ωB97M-V without VV10//ωB97X-D3(BJ) gives gaseous Zn(CH2tBu)Cl (name: chloro(neopentyl)zinc) a dipole moment of 2.99 D.
PBE0-D3(BJ) predicts that gaseous [La(NHtBu)3]2 has a dipole moment of 1.18 D, a HOMO eigenvalue of -5.47 eV, a computed H-L gap of 4.88 eV, a zero-point vibrational energy of 2152.3 kJ/mol, a molar entropy under standard conditions of pressure, 298 K of 1122 J/(mol K) and a harmonic wavenumber of the strongest infrared band of 3120 cm⁻¹.